{"compound": "hexagonal Fe₃VTa₂(101̄0) slab", "space_group": "P6₃/mmc", "system": "4.2 Å slab", "method": "PBEsol", "surface energy [J/m2]": 3.44}
{"compound": "cubic TaFeRa₂O₆", "space_group": "Fm3̄m", "system": "neutral Fe vacancy (VFe), 40-atom host supercell", "method": "MS1", "remark": "not the ground state; doubtful: the moment doesn't fit the electron count, so bands are partly filled on this k-mesh", "net spin moment of the cell [μB]": 14.33, "largest spin moment on one atom [μB]": 3.849}